Simulation summary

1. bare (0001)-oriented β-Si3N4 surface, surface N atom (bonded to 2 Si, and to Si of the adsorbate; 0.2 Å below the adsorbate-free surface's top heavy atom) beside reacted SiH2(NEt2)2 (split into C8H21N2Si (on N and Si) and H (on Si)), adsorbed at a surface density of 0.67 × 10¹⁴ per cm²: r²SCAN on r²SCAN+rVV10 geometries (remark: the surface is metastable, as it has a lower form; other products may be lower) N Bader charge (ground state) -2.31 e, Bader charge on N in the core-hole state, including the charge of the hole -1.73 e
2. an extra N atom in amorphous Ta75Si25, in one cell, at the most stable site, with nearby atoms Ta 2.12, Ta 2.13, Ta 2.16, Ta 2.17, Ta 2.25, Ta 2.38 Å away: r²SCAN (remark: a most stable site has a host atom moved to another place, and a lower one may have been missed; a learned potential made the glass) Bader atomic charge q(N) -1.74 e, approx. partial volume V_N 2.2 Å^3, largest shift in a host atom's position (one silicon atom) 1.74 Å